Simulation summary

We ran vdW-DF-cx on the (110) surface of Sr3MgIn2 in P4/mmm (8.6 Å film) and found that its work function is 2.31 eV.
When the (001) surface plane of Hf5C4N in I4/m (4.6 Å thick film) is calculated with PBEsol, the work function is 2.95 eV.
We ran HSE06 on the (100) surface plane of barium cobalt germanide BaCo2Ge2 in I4/mmm (9.9 Å thick film) and found that its work function is 3.62 eV.
When the (100) surface plane of yttrium palladium silicide YPd7Si2 in I4/mmm (8.0 Å thick film) is calculated with r2SCAN, the work function is 4.38 eV.
When the (001) surface plane of Ni-Al compound Ni2Al5 in C2/c (16.5 Å thick film) is calculated with HSE06, the work function is 4.43 eV.
In the lab, VO2 (P21/c) shows a work function of 4.81 eV. When the (100) surface of paramontroseite VO2 in Pnma (13.9 Å film) is calculated with HSE06, the work function is 6.92 eV.
When a 2D sheet of indium selenide In3Se4 in R-3m (2L) is calculated with HSE06+D3(BJ) (remark: doubtful), the work function is 5.04 eV.
We ran r2SCAN on the (100) surface of BaNi3P2 in C2/m (19.8 Å film) and found that its work function is 3.25 eV.
When the (100) surface of Ru2CoNiAl4 in I4/mmm (6.2 Å film) is calculated with PBEsol, the work function is 4.93 eV.
We ran HSE06 on the (001) surface plane of Ca-Mg-In compound Ca3MgIn in Cmcm (5.4 Å thick film) and found that its work function is 2.91 eV.
When the (101) surface plane of copper aluminum selenide CuAl2Se4 in I-42m (4.8 Å thick film) is calculated with r2SCAN+SOC, the work function is 6.10 eV.
We ran HSEsol on the (010) surface plane of palladium antimonide Pd3Sb2 in Ibam (10.9 Å thick film) and found that its work function is 4.66 eV.
We ran HSEsol on the (110) surface plane of In2GeSTe2 in I4mm (11.8 Å thick film) (remark: doubtful: this k-mesh is coarse for a metal) and found that its work function is 4.35 eV.
When a thin film exposing the (10-10) face of hafnium tin germanide Hf6Sn2Ge (film thickness ~13 Å, plane indexed on the ordered lattice) is calculated with HISS, the work function is 4.03 eV.
When the (100) surface plane of ordered Ta0.5Nb0.5C in P4/nmm (6.3 Å thick film) is calculated with PBEsol, the work function is 4.18 eV.
When the (110) surface plane of Ti-Cr-Rh compound Ti5CrRh4 in P4/mmm (4.2 Å thick film) is calculated with r2SCAN, the work function is 4.11 eV.
When the (100) surface plane of hafnium germanide HfGe in Cmcm (9.3 Å thick film) is calculated with r2SCAN+D3(BJ)+SOC, the work function is 4.34 eV.
We ran r2SCAN on the (001) surface plane of iron aluminum germanide FeAlGe in P4/nmm (16.4 Å thick film) and found that its work function is 4.00 eV.
When the (100) surface plane of Fe-Co-Ni compound Fe2Co3Ni2 in C2/m (7.7 Å thick film) is calculated with HSE06 (remark: doubtful), the work function is 3.84 eV.
We ran LDA on the (100) surface plane of Cu-Au-Sn compound CuAuSn in I4/mmm (8.2 Å thick film) (remark: doubtful: the k-mesh, or the interpolation on it, may be too coarse) and found that its work function is 4.56 eV.
We ran LDA on the (110) surface plane of Ta-Co compound TaCo8 in I4/mmm (10.6 Å thick film) and found that its work function is 4.60 eV.
We ran rev-vdW-DF2 on the (101) surface of Sc2HfIn3 in P4/mmm (12.2 Å film) and found that its work function is 3.81 eV.
When the (010) surface of UFeSi in Pnma (5.8 Å film) is calculated with SOGGA, the work function is 3.99 eV.
We ran LDA on a thin film exposing the (100) face of Mg-Ru-Sn compound Mg2Ru2Sn (film thickness ~10 Å, plane indexed on the ordered lattice) and found that its work function is 4.10 eV.